Computed values

ZrGeTe₃Se (space group P2₁/m) by r2SCAN+rVV10 -> electron band mass 0.23 mₑ
Sn₂TlI₅ (space group I4/mcm) by r2SCAN+rVV10 -> electron band mass 0.33 mₑ
Pb₂SiSe₄ (space group P2/c) by r2SCAN -> electron band mass 0.90 mₑ
PbO (space group Pbcm) by r2SCAN -> electron band mass 0.46 mₑ
InCa₂S₂Br₃ (space group C2/m) by r2SCAN -> electron band mass 0.48 mₑ
InTeI (space group P63mc) by r2SCAN+rVV10 -> electron band mass 0.18 mₑ
Na₃SbSeS₃ (space group R3m) by r2SCAN -> electron band mass 0.99 mₑ
Al₂LiSbO₆ (space group R3) by r2SCAN -> electron band mass 0.50 mₑ
Cu₂BaO₂ (space group C2/m) by r2SCAN -> electron band mass 0.24 mₑ
Bi₂IrRhZr₂ (space group P4̄m2) by r2SCAN+D4 -> electron band mass 0.35 mₑ
ZnCN₂ (space group R3̄m) by r2SCAN -> electron band mass 0.66 mₑ
In₂PSBr (space group P3m1) by r2SCAN+rVV10 -> electron band mass 0.18 mₑ
HgAs₂O₆ (space group P3̄1m) by r2SCAN+rVV10 -> electron band mass 0.23 mₑ
AuAgBr₂ (space group Pccm) by r2SCAN -> electron band mass 0.44 mₑ
SnZrBa₂O₆ (space group P4/mmm) by r2SCAN, without spin-orbit coupling -> electron band mass 0.41 mₑ
ordered Zr₀.₅Ti₀.₅NI (space group Pmm2) by r2SCAN+D4 -> electron band mass 0.47 mₑ
Ag2Se (space group Cmcm) by r2SCAN -> electron band mass 0.33 mₑ [measured: Ag2Se (P212121): electron mass = 0.19 m_e (in equilibrium with silver)]
Hg₂BO₃ (space group P1̄) by r2SCAN+D4 -> electron band mass 0.64 mₑ
KSi₂N₃ (space group Cc) by r2SCAN -> electron band mass 0.76 mₑ
Cd₅Te₄Cl₂ (space group R3m) by r2SCAN+rVV10 -> electron band mass 0.13 mₑ
TiSe₃ (space group P2₁/m) by r2SCAN+rVV10 -> electron band mass 0.48 mₑ
ZnMnCaAs₂ (space group P3m1) by r2SCAN -> electron band mass 0.76 mₑ
SrAl4O7 (space group C2/c) by r2SCAN -> electron band mass 0.44 mₑ
beta-TeO₂ (space group Pbca) by r2SCAN -> electron band mass 0.59 mₑ